First-principles data

Within PET-OMat-S (machine-learned potential), Lu2SbBi (R-3m) is found to have a shear modulus (VRH average) of 29.40 GPa, a VRH-averaged elastic modulus E of 74.96 GPa, an elastic constant C11 of 92.44 GPa, an elastic constant C12 of 30.88 GPa, an elastic constant C13 of 42.89 GPa and an elastic constant C33 of 80.96 GPa.
Within HSE06, defect chalcopyrite CdAl2Te4 (I-4) (+1.5% biaxial strain in the (001) plane) is found to have a theoretical electronic band gap of 2.51 eV.
Within PET-MAD-S 1.6 (machine-learned potential), In2GaAl3N6 (Cm, #8) is found to have a volume per atom of 12.1 Å³/atom.
ZrW (Cmmm, #65) (in the ZrTa lattice) was studied in PBEsol, where its mean nearest-neighbour distance equals 2.902 Å and its avg. NN distance at the W site (14 neighbors) equals 3.129 Å.
LaScO3 (lanthanum scandate) (C2/m, #12) was studied in PBE, where its hole effective mass (harmonic mean over directions) equals 1.868 m0.
Within LDA, FePt2Ni (P4/mmm, #123) is found to have a DOS within ~0.2 eV of E_F of 0.959 states/eV per atom, a mean Fermi speed of 3.228 10⁵ m/s, a spin polarization ratio near the Fermi energy of -57.58 % and a largest local magnetic moment (spin contribution) of 3.089 μB.
Si2C3 (I-4m2, #119) (under +1.8% shear between [110] and [001]) was studied in PBE, where its energy relative to the unstrained structure equals 2.238 meV/atom and its σ_shear equals 4.167 GPa.
Within revPBE, zinc-blende Si0.5Ge0.5 is found to have a theoretical electronic band gap of 0.68 eV. In the lab, Si0.5Ge0.5 (alloy, amorphous) shows an optical gap of 1.45 eV (film, hydrogenated a-Si,Ge:H, about 50 at.% Ge, glow discharge, Tauc plot).
ordered HgS0.5Se0.5 (R-3m, #166) (in the Pb2SSe lattice) was studied in PBE, where its DOS within ~0.2 eV of E_F equals 0.614 states/eV per atom, its mean Fermi speed equals 3.981 10⁵ m/s, its elastic constant C11 equals 26.79 GPa, its elastic constant C12 equals 13.75 GPa, its elastic constant C13 equals 3.82 GPa and its elastic constant C33 equals 36.77 GPa.
Within LAK, Mo3NbC3Si (Immm, #71) is found to have a DOS within ~0.2 eV of E_F of 0.640 states/eV per atom.
Within rev-vdW-DF2, rock-salt scandium mononitride (Fm-3m, #225) is found to have a Voigt-Reuss-Hill Poisson ratio ν_VRH of 0.189, an isotropic aggregate V_P of 9.947 km s⁻¹, an isotropic aggregate V_S of 6.162 km s⁻¹ and a Θ_D (elastic) of 900.3 K. In experiments on ScN (Fm-3m), the Debye temperature is 721 K.
TiSiO4 (titanium orthosilicate) (P2, #3) was studied in SevenNet-0 (machine-learned potential), where its minimum optical phonon frequency ω_min at the Γ point (imaginary modes negative) equals 27.10 cm⁻¹.
Within LDA, SnSi2 (P-3m1, #164) is found to have a volume per atom of 23.3 Å³/atom.
Within PBEsol, TiV2NbO8 (Cmmm) (-1% uniaxial strain along [100]) is found to have a DOS within ~0.4 eV of E_F of 0.453 states/eV per atom, a spin polarization ratio near the Fermi energy of 91.54 % and a largest local magnetic moment (spin contribution) of 1.318 μB.
WSTe (P-3m1, #164) (P-3m1 site ordering, fraction of unlike pairs = 10%) was studied in SevenNet-l3i5+D3(BJ) (machine-learned potential), where its volume per atom equals 20.9 Å³/atom.
Within GW (G0W0@PBE), ordered AlP0.75As0.25 (Amm2, #38) is found to have a theoretical electronic band gap of 2.05 eV.
AgCrS2 (silver chromium disulfide) (R3m, #160) was studied in r2SCAN, where its theoretical electronic band gap equals 1.13 eV.
Ni4GeSi3 (R3) was studied in SevenNet-l3i5 (machine-learned potential), where its elastic constant C44 equals 24.96 GPa.
Within LDA, spinel zinc indate is found to have an electron effective mass m* of 0.16 m0.
Within PBEsol, tellurium-I is found to have a lattice parameter a of 4.319 Å, a unit-cell edge length c of 5.954 Å, a calculated density of 6.608 g/cm3, a mean nearest-neighbour distance of 2.911 Å, a smallest first-neighbour distance of tellurium of 2.911 Å and a maximum distance from Te to its first-shell neighbors of 2.911 Å. In the lab, it shows a = 4.457, c = 5.927 Å (hexagonal) and a density of 6.24 g/cm³ (hexagonal-rhombohedral, metallic).
Within PBEsol, SbTaO4 (Cmmm, #65) (remark: without LO-TO splitting) is found to have a highest optical phonon frequency at Γ of 719 cm⁻¹.
MgZn5P4 (P-42m) was studied in PET-OMat-S (machine-learned potential) (remark: without LO-TO splitting), where its highest optical phonon frequency at Γ equals 326 cm⁻¹.
MnCo (P-6m2, #187) (+1.5% uniaxial strain parallel to [0001]) was studied in PBEsol (remark: without LO-TO splitting), where its highest optical phonon frequency at Γ equals 301 cm⁻¹.
Mn2PtNi5 (P4/mmm, #123) was studied in PET-OMat-S (machine-learned potential), where its K_0 equals 167 GPa.